First-principles data

| compound | space group | system | method | remark | result |
|---|---|---|---|---|---|
| am-Al2O3 with a surface OH concentration of 7.2 per nm² | - | surface O atom (bonded to 3 Al; accepting an H bond from O; 2.9 Å below the adsorbate-free surface's top heavy atom) beside intact adsorbed InMe3, adsorption density 0.90 nm⁻² | r2SCAN on r2SCAN+rVV10 geometries | one small patch, and a learned potential made the glass; the surface is metastable, as it has a lower form; at best metastable, as a reacted form is lower; a bond of the surface opens | Bader charge of O (ground state) -1.63 e; Bader charge of O (with the core hole, counting its charge) -0.93 e |
| amorphous In-Ga-Zn oxide (In:Ga:Zn = 4:2:3) | - | In atom (bonded to 5 O; 3.99 Å from the defect) at an O vacancy (charge +2; the missing O was bonded to 2 In, 1 Ga and 1 Zn; nearest metals In at 2.0 Å, Zn at 2.3 Å, Ga at 2.3 Å, In at 2.7 Å and In at 3.4 Å) | DFT-r2SCAN | not checked against measurements; a learned potential made the glass; the structure isn't a minimum in HSE06; without the cell's charged background, about 0.2 eV higher per unit of positive charge; with the core hole its sign may differ | initial-state In 1s binding-energy shift (relative to its element's mean in the defect-free film) -0.07 eV; initial-state In 1s binding-energy shift (relative to the same atom without the defect) 0.14 eV |
| hydrolytic cleavage of the Si-Si bond of Si(OH)3-SiH3 in liquid water (cluster model for Si) | - | associative pathway in pure water, 2 extra explicit H2O | ωB97M-V/SMD//B3LYP-D4 | this method missed its lab check | electronic energy of the fourth transition state relative to the separated reactants (H transfer) 58.0 kJ/mol; electronic energy of the product complex relative to the separated reactants -148.4 kJ/mol |
| amorphous indium zinc oxide with an atomic In:Zn ratio of 1:3 | - | O atom (bonded to 4 Zn; 3.09 Å from the defect) at an O vacancy (charge +2; the missing O was bonded to 1 In and 3 Zn; nearest metals Zn at 1.9 Å, In at 2.6 Å, Zn at 2.7 Å, Zn at 2.7 Å and Zn at 3.1 Å) | DFT-r2SCAN | not checked against measurements; a learned potential made the glass; without the cell's charged background, about 0.2 eV higher per unit of positive charge; with the core hole its sign may differ | initial-state O 1s binding-energy shift (relative to its element's mean in the defect-free film) 0.57 eV; initial-state O 1s binding-energy shift (relative to the same atom without the defect) 0.09 eV |
| gaseous [Mo(NH2)5]2 | - | - | ωB97M-V//PBE0-D3(BJ) | spin-contaminated; a ground state's spin is unsure | energy of the triplet relative to the singlet 0.0 kJ/mol |
| iPrOH adsorbed on diamond(100)-(2×1), with one H on each dimer atom | - | undissociated, 0.99 molecules/nm² | RPBE-D3//r2SCAN+rVV10 | not checked against measurements | adsorption energy (negative if bound) -0.31 eV |
| gas-phase reaction CoCp(CO)2 + NH3 → Co(NH2)(CO)2 + CpH | - | - | r2SCAN-D4//PBE0-D3(BJ) | not checked against measurements; a ground state's spin is unsure | reaction enthalpy at 298 K 210.8 kJ/mol |
| monoclinic ZrO2(-111), hydroxylated (4.5 bridging OH per nm²) | - | reaction Ru(tmm)(CO)3 → Ru(tmm)(CO)2* + CO (Ru(tmm)(CO)3 = tricarbonyl(trimethylenemethane)ruthenium) at a full inhibitor layer of butylphosphonic acid (bound by BuPO3H2 + OH* → PC4H10O3* + H2O; 4.5 per nm²), less one molecule per cell,, cell footprint 1.33 nm², gas pressure set to 10 Pa | transition-state theory on rev-vdW-DF2//r2SCAN+rVV10 | not checked against measurements; a surface atom is drawn up, over an unknown barrier; from a constrained structure, not a true saddle; the reference layer relaxed to a lower form; with estimated vibrations | log10 of the rate constant of the reaction from the adsorbed state in s⁻¹ (250 °C) -49.0 |
| titanium monoaluminide (TiAl) | #123 | interstitial B diffusion | DFT-r2SCAN | not checked against measurements; run without spin, though r2SCAN would give the crystal moments | migration barrier for diffusion in three dimensions (without zero-point energy) 2.24 eV; migration barrier for diffusion in three dimensions (with zero-point energy) 2.20 eV |
| free-standing (110) slab of polar orthorhombic (Pca21) Hf0.5Zr0.5O2 with 8 cation layers | - | [001] polar axis, layer-by-layer Hf/Zr ordering, biaxial strain ε = +1.5%, adsorbate-free | r2SCAN+rVV10 | not checked against measurements | surface energy (mean of both faces, relative to the equally strained crystal) 1.88 J/m2; energy relative to the bulk monoclinic (P21/c) phase without strain 615.3 meV per cation; energy of the equally strained crystal that it was cut from relative to the bulk monoclinic (P21/c) phase without strain 59.5 meV per cation; magnitude of the difference between its faces' vacuum levels 0.00 eV |
| β-trisilicon tetranitride | - | vacancy–Si defect pair (Vac_N–Si_N), 3-fold Si-coordinated N site (mean distance 1.74 Å) and 3-fold Si-coordinated N site (mean distance 1.74 Å), total magnetic moment 0 μB for q = 0 and 1 μB for q = -1, metastable configuration for q = 0 | HISS | one charge is never the lowest (negative U); such values missed their lab check | relaxation energy (charge 0, from the geometry of charge -1) 0.80 eV; Huang Rhys factor (charge 0, from the geometry of charge -1) 19; effective phonon energy (charge 0, along the 0/-1 configuration coordinate) 34 meV; relaxation energy (charge -1, from the geometry of charge 0) 0.80 eV; Huang Rhys factor (charge -1, from the geometry of charge 0) 20; effective phonon energy (charge -1, along the 0/-1 configuration coordinate) 32 meV |
| gaseous P(vinyl)2 | - | name: divinylphosphorus | B2GP-PLYP-D3(BJ)//ωB97X-D3(BJ) | not checked against measurements | vertical ionization energy 7.35 eV; adiabatic ionization energy 7.30 eV; vertical electron affinity 1.22 eV; adiabatic electron affinity 1.36 eV; anion vertical detachment energy 1.39 eV |